{"compound": "Y2PdSi", "space_group": "Amm2", "method": "DFT-r2SCAN", "formation energy from the elements [eV atom⁻¹]": -0.9}
{"compound": "Al5P3As2", "space_group": "Cm", "method": "revTPSS", "remark": "doubtful: it includes the strain energy of another functional's geometry", "formation energy from the elements [eV atom⁻¹]": -0.5}
{"compound": "W3Rh5", "space_group": "Amm2", "method": "DFT-r2SCAN", "formation energy from the elements [eV atom⁻¹]": -0.2}
{"compound": "sodium lithium phosphide NaLi2P", "space_group": "Fm-3m", "method": "DFT-r2SCAN", "formation energy from the elements [eV atom⁻¹]": -0.7}
{"compound": "TaVGe", "space_group": "Fmmm", "method": "DFT-PBEsol", "formation energy from the elements [eV atom⁻¹]": -0.2}
{"compound": "strontium silver gallium nitride SrAgGaN", "space_group": "P4/nmm", "method": "DFT (LDA)", "remark": "doubtful: it includes the strain energy of another functional's geometry", "formation energy from the elements [eV atom⁻¹]": -0.5}
{"compound": "ruthenium monosilicide", "space_group": "F-43m", "experiment": "RuSi (phase not stated): formation enthalpy -67 kJ/mol (298 K)", "method": "PET-OMat-S (machine-learned potential)", "formation energy from the elements [eV atom⁻¹]": 0.3}
{"compound": "rubidium aluminum silicide RbAlSi", "space_group": "P-6m2", "method": "DFT-PBEsol", "formation energy from the elements [eV atom⁻¹]": 0.0}
{"compound": "Fe-Pd-Al compound FePd3Al4", "space_group": "P4/mmm", "method": "SevenNet-0 (machine-learned potential)", "formation energy from the elements [eV atom⁻¹]": -0.8}
{"compound": "PtNO2F6", "space_group": "Cmmm", "method": "rVV10", "formation energy from the elements [eV atom⁻¹]": -1.1}
{"compound": "BaMg4Ga2Al", "space_group": "P4/mmm", "method": "DFT-HSE06", "formation energy from the elements [eV atom⁻¹]": -0.2}
{"compound": "Ba2Bi2O2TeS2", "space_group": "C2/m", "method": "DFT-HSE06", "formation energy from the elements [eV atom⁻¹]": -1.5}
{"compound": "magnesium palladium phosphide MgPd5P", "space_group": "P4/mmm", "method": "vdW-DF-cx", "remark": "doubtful: it includes the strain energy of another functional's geometry", "formation energy from the elements [eV atom⁻¹]": -0.6}
{"compound": "Au2MgZn", "space_group": "P4/mmm", "method": "SOGGA", "formation energy from the elements [eV atom⁻¹]": -0.4}
{"compound": "Ti-Nb-Au compound TiNbAu", "space_group": "P4/nmm", "method": "TM", "formation energy from the elements [eV atom⁻¹]": -0.3}
{"compound": "Pb2SeS3", "space_group": "Fmm2", "method": "DFT-PBEsol", "formation energy from the elements [eV atom⁻¹]": -0.3}